Task: estimate the DFT-HSE06 result for Ba2Ta2O7 in Cmcm.
Answer: calculated direct gap E_g^dir 4.35 eV

Task: estimate the DFT-HSE06 result for Cu(NH3)2(C2N3)2 in P21/c.
Answer: calculated direct gap E_g^dir 4.03 eV

Q: What does DFT-HSE06 give for orthorhombic Si₂Se in #63?
A: The calculated direct gap E_g^dir is 0.50 eV.

In experiments on HgS (red HgS, P3121), the band gap is 2.1 eV.
Q: What does DFT-HSE06 give for hexagonal HgS in #186?
A: The calculated direct gap E_g^dir is 0.40 eV.

Q: What does DFT-HSE06 give for monoclinic InKO in #12?
A: The calculated direct gap E_g^dir is 1.45 eV and the bandgap calculated with spin–orbit coupling (SOC) is 0.93 eV.

Q: What does DFT-HSE06 give for monoclinic Ag₃ScP₂O₈ in #12?
A: The calculated direct gap E_g^dir is 3.50 eV.

Q: What does DFT-HSE06 give for rhombohedral TiMgN₂ in #166?
A: The calculated direct gap E_g^dir is 2.57 eV.

Task: estimate the DFT-HSE06 result for rhombohedral BiLuO₃ in #161.
Answer: calculated direct gap E_g^dir 4.44 eV

Task: estimate the DFT-HSE06 result for CsTbZnSe3 in Cmcm (remark: 4f levels left out).
Answer: calculated direct gap E_g^dir 3.07 eV and bandgap calculated with spin–orbit coupling (SOC) 2.89 eV

Task: estimate the DFT-HSE06 result for SiBr2Cl2 in C2/c.
Answer: calculated direct gap E_g^dir 5.94 eV and bandgap calculated with spin–orbit coupling (SOC) 5.74 eV

Task: estimate the DFT-HSE06 result for schiavinatoite (NbBO₄).
Answer: calculated direct gap E_g^dir 4.27 eV

Task: estimate the DFT-HSE06 result for orthorhombic AlSbO₄ in #65.
Answer: calculated direct gap E_g^dir 3.82 eV and bandgap calculated with spin–orbit coupling (SOC) 3.82 eV

Task: estimate the HSE06+D3 result for CuAlP2Se6 in R3.
Answer: calculated direct gap E_g^dir 2.25 eV, bandgap calculated with spin–orbit coupling (SOC) 2.17 eV, crystal density 4.96 g/cm^3 and energy above the convex hull of competing phases -48 meV/atom

Q: What does DFT-HSE06 give for Wadsley–Roth VNb₉O₂₅?
A: The calculated direct gap E_g^dir is 3.72 eV and the bandgap calculated with spin–orbit coupling (SOC) is 3.51 eV.

Experimentally, Zr3N4 (cubic Th3P4 type, I-43d) has a band gap of 1.6 eV (direct; spectroscopy combined with theory, soft X-ray spectroscopy).
Q: What does DFT-r2SCAN give for orthorhombic Zr₃N₄?
A: The calculated direct gap E_g^dir is 0.20 eV.

Task: estimate the DFT-HSE06 result for BaBS3 in P1.
Answer: calculated direct gap E_g^dir 2.65 eV and bandgap calculated with spin–orbit coupling (SOC) 2.62 eV

Q: What does DFT-HSE06 give for orthorhombic SnBaS₃ in #62?
A: The calculated direct gap E_g^dir is 1.96 eV and the bandgap calculated with spin–orbit coupling (SOC) is 1.72 eV.

Q: What does DFT-HSE06 give for tetragonal ZnTl₂GeTe₄ in #121?
A: The calculated direct gap E_g^dir is 0.92 eV, the crystal density is 6.93 g/cm^3 and the energy above the convex hull of competing phases is 4 meV/atom.

Q: What does DFT-HSE06 give for BaGd2Si3O10 in P21/m?
A: The calculated direct gap E_g^dir is 6.56 eV.

Task: estimate the DFT-HSE06 result for triclinic Al₅Ca₃NaSiO₁₃ in #1.
Answer: calculated direct gap E_g^dir 5.14 eV

Task: estimate the DFT-HSE06 result for Zn2PN3 in Cmc21.
Answer: calculated direct gap E_g^dir 5.02 eV

Q: What does HSE06+D3 give for monoclinic GaLaSe₂ in #6?
A: The calculated direct gap E_g^dir is 1.64 eV, the bandgap calculated with spin–orbit coupling (SOC) is 0.85 eV, the crystal density is 6.50 g/cm^3 and the energy above the convex hull of competing phases is -2 meV/atom.

Q: What does DFT-HSE06 give for trigonal BiMg₃Sb in #156?
A: The calculated direct gap E_g^dir is 1.02 eV and the bandgap calculated with spin–orbit coupling (SOC) is 0.05 eV.

Q: What does r²SCAN+U give for monoclinic MoO₅P in #9?
A: The calculated direct gap E_g^dir is 1.85 eV.